Simulation summary

compound	symmetry	system	functional	result
Na<sub>2</sub>N	Cmm2, #35	-	r²SCAN+rVV10, harmonic	lowest optical phonon at Γ (negative if imaginary) by r2SCAN -41 cm⁻¹; highest phonon at Γ without the LO shift by r2SCAN 1876 cm⁻¹; lowest phonon among the waves that double the cell (negative if imaginary) by r2SCAN -144 cm⁻¹; frequency of the most imaginary phonon by r2SCAN with dispersion forces (negative, or 0 if there is none) -144 cm⁻¹; top of the phonon spectrum by r2SCAN 1876 cm⁻¹
Cs<sub>2</sub>RbH<sub>3</sub>	P-3m1, #164	element: H	r²SCAN, harmonic	lowest optical phonon at Γ (negative if imaginary) by r2SCAN 35 cm⁻¹; highest phonon at Γ without the LO shift by r2SCAN 724 cm⁻¹; lowest phonon among the waves that double the cell (negative if imaginary) by r2SCAN 22 cm⁻¹; most imaginary phonon (negative, or 0 if there is none) by r2SCAN 0 cm⁻¹; top of the phonon spectrum by r2SCAN 727 cm⁻¹; mean phonon frequency by r2SCAN 289 cm⁻¹
PrNiC<sub>2</sub>	Amm2, #38	element: Ni	r²SCAN, harmonic	lowest optical phonon at Γ (negative if imaginary) by r2SCAN 160 cm⁻¹; highest phonon at Γ without the LO shift by r2SCAN 1380 cm⁻¹; lowest phonon among the waves that double the cell (negative if imaginary) by r2SCAN 64 cm⁻¹; most imaginary phonon (negative, or 0 if there is none) by r2SCAN 0 cm⁻¹; top of the phonon spectrum by r2SCAN 1382 cm⁻¹; mean phonon frequency by r2SCAN 373 cm⁻¹
Hf<sub>2</sub>CN	R-3m, #166	-	r²SCAN, harmonic	lowest optical phonon at Γ (negative if imaginary) by r2SCAN 122 cm⁻¹; highest phonon at Γ without the LO shift by r2SCAN 660 cm⁻¹; lowest phonon among the waves that double the cell (negative if imaginary) by r2SCAN 87 cm⁻¹; most imaginary phonon (negative, or 0 if there is none) by r2SCAN 0 cm⁻¹; top of the phonon spectrum by r2SCAN 674 cm⁻¹; mean phonon frequency by r2SCAN 343 cm⁻¹
Na<sub>5</sub>Ca<sub>2</sub>N	R-3m, #166	-	r²SCAN, harmonic	lowest optical phonon at Γ (negative if imaginary) by r2SCAN 17 cm⁻¹; highest phonon at Γ without the LO shift by r2SCAN 383 cm⁻¹; lowest phonon among the waves that double the cell (negative if imaginary) by r2SCAN 8 cm⁻¹; most imaginary phonon (negative, or 0 if there is none) by r2SCAN 0 cm⁻¹; top of the phonon spectrum by r2SCAN 461 cm⁻¹; mean phonon frequency by r2SCAN 150 cm⁻¹
LaAuGe	P6<sub>3</sub>mc, #186	element: Au	r²SCAN, harmonic	lowest optical phonon at Γ (negative if imaginary) by r2SCAN 64 cm⁻¹; highest phonon at Γ without the LO shift by r2SCAN 183 cm⁻¹; lowest phonon among the waves that double the cell (negative if imaginary) by r2SCAN 40 cm⁻¹; most imaginary phonon (negative, or 0 if there is none) by r2SCAN 0 cm⁻¹; top of the phonon spectrum by r2SCAN 211 cm⁻¹; mean phonon frequency by r2SCAN 108 cm⁻¹
Mg<sub>2</sub>PtAg	Fm-3m, #225	-	r²SCAN+rVV10, harmonic	lowest optical phonon at Γ (negative if imaginary) by r2SCAN 94 cm⁻¹; highest phonon at Γ without the LO shift by r2SCAN 289 cm⁻¹; lowest phonon among the waves that double the cell (negative if imaginary) by r2SCAN 56 cm⁻¹; most imaginary phonon (negative, or 0 if there is none) by r2SCAN 0 cm⁻¹; top of the phonon spectrum by r2SCAN 306 cm⁻¹; mean phonon frequency by r2SCAN 170 cm⁻¹